Calculated properties

[binary-encounter-Bethe (BEB) theory on G0W0 levels//ωB97X-D3(BJ)] gaseous Hf(OiPr)4, name: tetraisopropoxohafnium (remark: not checked against measurements): peak value of the total electron ionisation cross-section Q_ion = 47.2 Å², electron kinetic energy at the ionisation cross-section peak (E_peak) = 77 eV
[binary-encounter-Bethe (BEB) theory on G0W0 levels//ωB97X-D3(BJ)] gaseous MoO2(OMe), name: methoxodioxomolybdenum (remark: not checked against measurements): peak value of the total electron ionisation cross-section Q_ion = 12.4 Å², electron kinetic energy at the ionisation cross-section peak (E_peak) = 88 eV
[binary-encounter-Bethe (BEB) theory on G0W0 levels//ωB97X-D3(BJ)] gaseous AlCl2(OSiH3), name: dichloro(siloxo)aluminium (remark: this method missed its lab check): peak value of the total electron ionisation cross-section Q_ion = 14.6 Å²
[binary-encounter-Bethe (BEB) theory on Hartree-Fock orbitals with an ωB97M-V threshold] gaseous GeMe3(Me-amd), name: (N,N'-dimethylacetamidinato)trimethylgermane (remark: this method missed its lab check): peak value of the total electron ionisation cross-section Q_ion = 26.4 Å²
[binary-encounter-Bethe (BEB) theory on G0W0 levels//ωB97X-D3(BJ)] gaseous Ga(iPr)2, name: diisopropylgallium (remark: this method missed its lab check): peak value of the total electron ionisation cross-section Q_ion = 21.9 Å²
[binary-encounter-Bethe (BEB) theory on Hartree-Fock orbitals with an ωB97M-V threshold] gaseous InMeF(dmp), name: (3-dimethylaminopropyl)fluoro(methyl)indium (remark: this method missed its lab check): peak value of the total electron ionisation cross-section Q_ion = 22.2 Å²
[binary-encounter-Bethe (BEB) theory on Hartree-Fock orbitals with an ωB97M-V threshold] gaseous SiHFBr, name: bromofluorosilyl radical (remark: this method missed its lab check): peak value of the total electron ionisation cross-section Q_ion = 7.87 Å²
[binary-encounter-Bethe (BEB) theory on G0W0 levels//ωB97X-D3(BJ)] gaseous SbCl5, name: antimony pentachloride (remark: this method missed its lab check): peak value of the total electron ionisation cross-section Q_ion = 20.4 Å²
[binary-encounter-Bethe (BEB) theory on G0W0 levels//ωB97X-D3(BJ)] gaseous Te(OMe), name: methoxotellurium (remark: this method missed its lab check): peak value of the total electron ionisation cross-section Q_ion = 10.2 Å²
[binary-encounter-Bethe (BEB) theory on G0W0 levels//ωB97X-D3(BJ)] gaseous Ir(NH2), name: amidoiridium (remark: not checked against measurements): peak value of the total electron ionisation cross-section Q_ion = 11.2 Å², electron kinetic energy at the ionisation cross-section peak (E_peak) = 66 eV
[binary-encounter-Bethe (BEB) theory on Hartree-Fock orbitals with an ωB97M-V threshold] gaseous ZnCl2(py), name: dichloro(pyridine)zinc (remark: this method missed its lab check): peak value of the total electron ionisation cross-section Q_ion = 20.2 Å²
[binary-encounter-Bethe (BEB) theory on G0W0 levels//ωB97X-D3(BJ)] gaseous Ta(CH2Ph)Cl4, name: (benzyl)tetrachlorotantalum (remark: not checked against measurements): peak value of the total electron ionisation cross-section Q_ion = 35.1 Å², electron kinetic energy at the ionisation cross-section peak (E_peak) = 70 eV
[binary-encounter-Bethe (BEB) theory on G0W0 levels//ωB97X-D3(BJ)] gaseous SiOI, name: iodooxosilicon (remark: this method missed its lab check): peak value of the total electron ionisation cross-section Q_ion = 9.73 Å²
[binary-encounter-Bethe (BEB) theory on G0W0 levels//ωB97X-D3(BJ)] gaseous Ru(C6H6)(C4H6), name: (benzene)(butadiene)ruthenium (remark: not checked against measurements): peak value of the total electron ionisation cross-section Q_ion = 33.7 Å², electron kinetic energy at the ionisation cross-section peak (E_peak) = 70 eV
[binary-encounter-Bethe (BEB) theory on G0W0 levels//ωB97X-D3(BJ)] gaseous Co(EtCp), name: (ethylcyclopentadienyl)cobalt (remark: not checked against measurements): peak value of the total electron ionisation cross-section Q_ion = 23.3 Å², electron kinetic energy at the ionisation cross-section peak (E_peak) = 78 eV
[binary-encounter-Bethe (BEB) theory on Hartree-Fock orbitals with an ωB97M-V threshold] gaseous NbF5(thf), name: pentafluoro(tetrahydrofuran)niobium (remark: not checked against measurements): peak value of the total electron ionisation cross-section Q_ion = 17.7 Å², electron kinetic energy at the ionisation cross-section peak (E_peak) = 104 eV
[binary-encounter-Bethe (BEB) theory on Hartree-Fock orbitals with an ωB97M-V threshold] gaseous InMe2(NMe3), name: dimethyl(trimethylamine)indium (remark: this method missed its lab check): peak value of the total electron ionisation cross-section Q_ion = 20.9 Å²
[binary-encounter-Bethe (BEB) theory on Hartree-Fock orbitals with an ωB97M-V threshold] gaseous SeH(CF3), name: hydrido(trifluoromethyl)selenium (remark: this method missed its lab check): peak value of the total electron ionisation cross-section Q_ion = 7.92 Å²
[binary-encounter-Bethe (BEB) theory on Hartree-Fock orbitals with an ωB97M-V threshold] gaseous AlMe(CF3), name: methyl(trifluoromethyl)aluminium (remark: this method missed its lab check): peak value of the total electron ionisation cross-section Q_ion = 9.87 Å²
[binary-encounter-Bethe (BEB) theory on G0W0 levels//ωB97X-D3(BJ)] gaseous GaMe2(NEtMe), name: (ethylmethylamido)dimethylgallium (remark: this method missed its lab check): peak value of the total electron ionisation cross-section Q_ion = 21.4 Å²
[binary-encounter-Bethe (BEB) theory on Hartree-Fock orbitals with an ωB97M-V threshold] gaseous CoCp(CO)(NCMe), name: (acetonitrile)(carbonyl)(cyclopentadienyl)cobalt (remark: not checked against measurements; its ionization threshold is unsure; a ground state's spin is unsure): peak value of the total electron ionisation cross-section Q_ion = 23.0 Å², electron kinetic energy at the ionisation cross-section peak (E_peak) = 84 eV
[binary-encounter-Bethe (BEB) theory on Hartree-Fock orbitals with an ωB97M-V threshold] gaseous SiCl3(OSiH3), name: trichloro(siloxy)silane (remark: this method missed its lab check): peak value of the total electron ionisation cross-section Q_ion = 16.2 Å²
[binary-encounter-Bethe (BEB) theory on Hartree-Fock orbitals with an ωB97M-V threshold] gaseous SiH3(nBu), name: butylsilane (remark: this method missed its lab check): peak value of the total electron ionisation cross-section Q_ion = 14.9 Å²
[binary-encounter-Bethe (BEB) theory on G0W0 levels//ωB97X-D3(BJ)] gaseous CF3CHFCF3, name: 1,1,1,2,3,3,3-heptafluoropropane (remark: this method missed its lab check): peak value of the total electron ionisation cross-section Q_ion = 12.6 Å²
[binary-encounter-Bethe (BEB) theory on G0W0 levels//ωB97X-D3(BJ)] gaseous SiHMe(OEt)2, name: diethoxy(methyl)silane (DEMS) (remark: this method missed its lab check): peak value of the total electron ionisation cross-section Q_ion = 21.5 Å²
[binary-encounter-Bethe (BEB) theory on G0W0 levels//ωB97X-D3(BJ)] gaseous YCl2(SH), name: dichloro(sulfanyl)yttrium (remark: not checked against measurements): peak value of the total electron ionisation cross-section Q_ion = 15.6 Å², electron kinetic energy at the ionisation cross-section peak (E_peak) = 64 eV
[binary-encounter-Bethe (BEB) theory on Hartree-Fock orbitals with an ωB97M-V threshold] gaseous InMe2(CH2tBu), name: dimethyl(neopentyl)indium (remark: this method missed its lab check): peak value of the total electron ionisation cross-section Q_ion = 23.5 Å²
[binary-encounter-Bethe (BEB) theory on G0W0 levels//ωB97X-D3(BJ)] gaseous InMe(tBu), name: (tert-butyl)(methyl)indium (remark: this method missed its lab check): peak value of the total electron ionisation cross-section Q_ion = 20.6 Å²
[binary-encounter-Bethe (BEB) theory on Hartree-Fock orbitals with an ωB97M-V threshold] gaseous AlEt, name: ethylaluminium (remark: this method missed its lab check): peak value of the total electron ionisation cross-section Q_ion = 9.78 Å²
[binary-encounter-Bethe (BEB) theory on G0W0 levels//ωB97X-D3(BJ)] gaseous MoS2, name: molybdenum disulfide (remark: not checked against measurements): peak value of the total electron ionisation cross-section Q_ion = 14.2 Å², electron kinetic energy at the ionisation cross-section peak (E_peak) = 59 eV
[binary-encounter-Bethe (BEB) theory on G0W0 levels//ωB97X-D3(BJ)] gaseous V(OiPr)2, name: diisopropoxovanadium (remark: not checked against measurements): peak value of the total electron ionisation cross-section Q_ion = 25.8 Å², electron kinetic energy at the ionisation cross-section peak (E_peak) = 78 eV
[binary-encounter-Bethe (BEB) theory on G0W0 levels//ωB97X-D3(BJ)] gaseous PtCl(CO), name: carbonylchloroplatinum (remark: not checked against measurements): peak value of the total electron ionisation cross-section Q_ion = 12.9 Å², electron kinetic energy at the ionisation cross-section peak (E_peak) = 76 eV